Computed values

- FrK$_{4}$Br$_{5}$ (Immm), +3.6% uniaxial strain along [010]: HSE06 calculated energy gap 5.24 eV
- Ta$_{2}$WMo (P4mm): TM calculated energy gap 0.00 eV